{"compound": "Na2 Se5", "space_group": "C2/m", "method": "HSE03", "calculated band gap Eg [eV]": 0.94}
{"compound": "NaAgO2", "space_group": "Pmmm", "method": "HSE12", "calculated band gap Eg [eV]": 2.37}
{"compound": "C6HBr2N3O6", "space_group": "C2", "system": "at p = 1.5 GPa", "method": "HSE06+D3(BJ)", "calculated band gap Eg [eV]": 3.49}
{"compound": "HfPdAgAl", "space_group": "F-43m", "method": "MVS", "calculated band gap Eg [eV]": 0.00}